Calculated properties

formula	case	method	mean lateral stress (at the highest normal stress, tension positive) [GPa]	shear stress on the boundary plane (at the highest normal stress) [GPa]
Σ5 (310)[001] symmetric tilt grain boundary in bcc Mo	pulled along its normal at 0 K with the lateral lattice held, 52-site bicrystal 5.2 Å across at its narrowest with boundaries 13 Å apart, 450 eV cutoff	r²SCAN	16.6	0.0